{"formula": "the 180° domain wall on (10-10) in wurtzite CuBr", "case": "the zigzag inversion boundary IDB*, at -3% biaxial strain across the polar axis", "xc": "r2SCAN+rVV10", "mean bond length of Cu (inside a domain) [Å]": 2.416, "mean bond length of Cu (at the wall) [Å]": 2.478}